DFT results

a Si dangling bond (backed by three O) with added O near the interface of SiO2 on Si0.5Ge0.5(001) strained to Si, 3.2 Å into the amorphous SiO2 from interface 2 by HISS (remark: one site in one model; shallow levels aren't counted; a lower structure may be missing; the passivant also bonds to other atoms) => stable charge state across the Si0.5Ge0.5 band gap -1 e
interstitial O near the interface of HfO2/SiO2 on Si0.5Ge0.5(001) strained to Si, 6.7 Å into the Si0.5Ge0.5 from interface 1, the upper (001) face of Si0.5Ge0.5 against SiO2, bonded to 2 Si at charge 0 by HSE06 (remark: one site in one model; shallow levels aren't counted) => stable charge state across the Si0.5Ge0.5 band gap 0.00 e